{"formula": "NbWS4", "sg": "Cm", "case": "-4.5% uniaxial strain along [010]", "xc": "optB88-vdW", "density of electronic states g(E) within roughly 0.2 eV on either side of the Fermi level [states/eV per atom]": 0.534, "total energy per atom referenced to zero strain [meV per atom]": 25.92, "σ (uniaxial, tension positive) [GPa]": -9.973}
{"formula": "CdMnO₂", "sg": "P3m1", "xc": "PET-OMat-S (machine-learned potential)", "K0 [GPa]": 98}
{"formula": "tetragonal PtS", "case": "(001) biaxial strain, ε = -1%", "experimental value": "unstrained PtS (cooperite, P42/mmc): a = 3.47, c = 6.11 Å (298 K, X-ray diffraction); unstrained PtS (cooperite, tetragonal, P42/mmc): density 10.04 g/cm³", "xc": "PBEsol", "unit cell dimension a [Å]": 3.439, "unit cell dimension c [Å]": 6.120, "mass per unit volume [g/cm³]": 10.42, "average nearest-neighbor distance [Å]": 2.302, "shortest bond length from Pt to its first coordination sphere [Å]": 2.302, "longest Pt bond length in the first coordination shell [Å]": 2.302}
{"formula": "ordered AlP₀.₅As₀.₅", "sg": "P-4m2", "xc": "r2SCAN", "calculated band-gap energy [eV]": 1.6}
{"formula": "W₃MoSe₆Te₂", "sg": "Pmm2", "case": "+5.4% shear deformation between [010] and [001]", "xc": "GW (G₀W₀@PBE)", "calculated direct gap Eg,dir [eV]": 1.138}
{"formula": "AlGaAs2", "sg": "P3m1", "case": "on the lattice of AlGaP2", "xc": "HSE06@PBE", "calculated direct gap Eg,dir [eV]": 2.073}
{"formula": "CuGaW2O8", "sg": "P2", "case": "+1.5% biaxial strain in the (010) plane", "xc": "PBE", "average volume per atom [A^3/atom]": 11}
{"formula": "Cu₄OS", "sg": "P-43m", "case": "uniaxial strain ∥ [111]: +1%", "xc": "PBEsol", "remark": "without LO-TO splitting", "highest Γ-point phonon frequency [1/cm]": 608}
{"formula": "4H-SiC", "case": "(0001) biaxial strain, ε = -1.6%", "xc": "r2SCAN", "total energy per atom referenced to zero strain [meV per atom]": 10.84, "average in-plane stress (tensile positive) [GPa]": -10.75}
{"formula": "InBN2", "sg": "R32", "case": "at 12 GPa", "xc": "rev-vdW-DF2", "density of electronic states g(E) within roughly 0.4 eV on either side of the Fermi level [states/eV per atom]": 0.115}
{"formula": "RuNiAl₂", "sg": "Fm-3m", "xc": "MACE-MPA-0 (machine-learned potential)", "G_VRH [GPa]": 90.52, "Young's modulus E in the Hill approximation [GPa]": 235.4, "single-crystal elastic constant C11 [GPa]": 273.8, "single-crystal elastic constant C12 [GPa]": 157.9, "single-crystal elastic constant C44 [GPa]": 122.0, "Poisson's ratio (Hill)": 0.300}
{"formula": "MoSeTe", "case": "freestanding sheet", "xc": "r2SCAN", "remark": "doubtful", "electron affinity [eV]": 4.4}